According to DFT (r2SCAN), Fe3PtAs8 in P2/m has a formation energy of -0.21 eV/atom. According to DFT (r2SCAN), ScRh2Si in Cmcm has a formation energy of -1.03 eV/atom. According to r²SCAN+rVV10, AgIn2Te4 in I-4 has a formation energy of -0.28 eV/atom. At the DFT (r2SCAN) level, Heusler Au2ZrIn in Fm-3m shows a formation energy of -0.52 eV/atom.